dried amorphous SiO2, with strained, exposed Si and 1.4 free OH per nm², reaction O-H* + InMe3 → O-InMe2* + CH4 (first ligand exchange), 1.45 nm² cell
functional: RPBE//r²SCAN+rVV10
remark: r2SCAN+rVV10 missed its lab check on barriers; one patch of a glass that a learned potential made
transition-state energy (relative to the separated reactants): 0.71 eV
reverse barrier (from the adsorbed products): 1.49 eV

the aqueous cleavage of the Si-O bond of Si(C6H5)(OH)2-OSiH3 (a cluster model of a low-k film or a silane's monolayer) by water (helped by H3PO4), 3 further explicit waters, etchant at 1 mol/L, associative path
functional: r²SCAN-D4/SMD//B3LYP-D4
remark: this method missed its lab check
Gibbs energy of the reactant complex relative to the separated reactants (25 °C): 9.8 kJ/mol
Gibbs energy of the first transition state relative to the separated reactants (Si-O forms, 25 °C): 74.8 kJ/mol
Gibbs energy of the first intermediate relative to the separated reactants (adduct, 25 °C): 61.6 kJ/mol
Gibbs energy of the second intermediate relative to the separated reactants (adduct, 25 °C): 73.8 kJ/mol
Gibbs energy of the product complex relative to the separated reactants (25 °C): 25.2 kJ/mol

bare TiN(100) surface, Ga atom (in C4H10Ga; bonded to 2 C, and to N and Ti of the surface) of the adsorbed product of the step GaEt3 → GaEt2* + Et*, coverage 0.86 per nm²
functional: r²SCAN on r²SCAN+rVV10 geometries
remark: the product may have lower forms
Bader charge of Ga (ground state): 0.75 e
Bader charge of Ga (with the core hole, counting its charge): 0.81 e
adsorbate's gain of Bader electrons with the core hole (which overstates the charge transfer): 0.84

nitrogen on the oxygen site near the interface of a-Al₂O₃ on a-InGaZn₄O₇, 0.3 Å into the amorphous Al2O3 from interface 1
functional: TASK
remark: one site in one model; one charge is only metastable; the glass itself may hold the carrier; includes a wider rearrangement of the stack; the same calculation in HSE06 missed its lab check
transition level above valence band of amorphous InGaZn4O7 (+3/+2): -0.13 eV